Calculations on CF3I on α-cristobalite SiO2(101) with 4.9 single silanols per nm² (coverage 0.61 per nm², intact) with r²SCAN+rVV10 yield a nearest nonbonded approach of adsorbate I to surface H of 3.00 angstrom, a maximum change in I–C bond length upon adsorption of 0.009 angstrom and a maximum change in C–F bond length upon adsorption of -0.001 angstrom. With r²SCAN+rVV10, we obtain for SiH2I2 adsorbed on β-Si3N4(0001) with 6.0 OH and 6.0 NH per nm² (coverage 0.67 per nm², intact) (remark: the surface is metastable, as it has a lower form) a nearest nonbonded approach of adsorbate I to surface H of 3.17 angstrom, a maximum change in Si–H bond length upon adsorption of 0.003 angstrom and a maximum change in I–Si bond length upon adsorption of -0.002 angstrom. Calculations on SiH2I2 adsorbed on Ge(100)-(2×1), with one H on each dimer atom (coverage 0.78 per nm², intact) with r²SCAN+rVV10 yield a nearest nonbonded approach of adsorbate I to surface H of 3.22 angstrom, a maximum change in I–Si bond length upon adsorption of 0.005 angstrom and a maximum change in Si–H bond length upon adsorption of 0.001 angstrom. Calculations on SiI4 adsorbed on H-terminated Si(100)-(2×1) with one H per dimer atom (coverage 0.85 per nm², intact) with r²SCAN+rVV10 yield a nearest nonbonded approach of adsorbate I to surface H of 3.22 angstrom and a maximum change in I–Si bond length upon adsorption of 0.004 angstrom.